1. Th2COTe (I-4m2): HSE06 with spin-orbit coupling spin splitting at the conduction edge in HSE06 0.000 meV, linear coefficient of the conduction edge's spin splitting in HSE06 0.01 eV Å, share of Rashba's pattern in the conduction edge's spins in HSE06 0.00 %, valley splitting of the valence edge in HSE06 0.000 meV, excess of the least direct gap over the band gap with spin-orbit coupling in HSE06 0.11 eV